First-principles data

Q: What does DFT (PBE) give for a sheet of ZrSn2S6?
A: The theoretical VBM–CBM gap is 0.93 eV.